Crystal	Space group	System	Method	Relative energy vs. the Pm ordering with 35% heteroatomic pairs [meV atom⁻¹]
W4S5Se3	Pm	Pm order with 55% unlike pairs	PBE+D3(BJ)	-6.755